First-principles data

Compound, Symmetry, System, Theory, Remark, Ionization potential [eV]
AgInHfS3, Cmcm, "(010) surface, 7.5 Å film", r2SCAN meta-GGA, -, 4.8
SnGeSSe₃, P2₁/m, "atomically thin sheet, 1L", HSE06+D3, -, 6.4
HgTeSe₂, C2/m, "atomically thin sheet, 1L", MVS, -, 5.9
(010) SrMg₂O₃ surface, Immm, 6.2 Å thick film, r2SCAN meta-GGA, -, 4.1
CdClI, P2₁/m, "atomically thin sheet, N = 3 layers", MVS, -, 7.0
(100) Al₄PAs₂Sb surface, I-42m, 5.7 Å thick film, r2SCAN meta-GGA, -, 5.6
(100) AgBiF₄ surface, I4₁md, 11.5 Å thick film, HSE06 hybrid DFT, -, 7.0
(110) SiN₂ surface, Pa-3, 9.4 Å thick film, WC, -, 5.5
(11-20) ScAgTe₂ surface, R3m, 6.3 Å thick film, DFT-LDA, -, 5.5
SnGe4Se2Te3, R3m, "(11-20) surface, 6.2 Å film", DFT (PBEsol), doubtful: the cell's symmetry or starting geometry may have kept it from a lower structure, 4.7
(010) K₂CdSbH surface, P2₁/m, 4.8 Å thick film, r2SCAN meta-GGA, -, 3.1
Cs2NbSeCl5, I4mm, "(100) surface, 10.9 Å film", DFT-LDA, -, 6.4
(11-20) CaAg₂S₂ surface, P-3m1, 10.3 Å thick film, DFT-LDA, -, 5.1
(11-20) ordered Sn₀.₂₅Ge₀.₇₅ surface, R3m, H-terminated 8.3 Å slab, r2SCAN meta-GGA, -, 4.6
Al₂Si₂O₇, -, "(010)-oriented film, ~12 Å thick, indexed on the ordered crystal's axes", r2SCAN meta-GGA, -, 7.9
RbZnInAs2, C2/m, "(100) surface, 20.2 Å film", HISS, -, 4.2